Computed values

According to r2SCAN meta-GGA, a free-standing 2D crystal of Pt2 S2 Se2 Sn1 Te2 has a mixing energy relative to isostructural SnPt₂S₂Se₄ and SnPt₂S₂Te₄ sheets of 2.954 meV/atom.

At the DFT-LDA level, a free-standing 2D crystal of Pt2 S2 Se3 Sn1 Te1 shows a mixing energy relative to isostructural SnPt₂S₂Se₄ and SnPt₂S₂Te₄ sheets of 4.939 meV/atom.